First-principles data

DFT (PBE) gives PbZnTe2 (space group R3m, No. 160) a harmonic mean of the directional hole effective masses of 0.433 mₑ.
MACE-MPA-0 (machine-learned potential) gives In4P2AsSb (space group P-4m2, No. 115) (biaxially strained by -0.75% in the (001) plane) a minimum optical phonon frequency ω_min at the Γ point (imaginary modes negative) of 45.20 1/cm.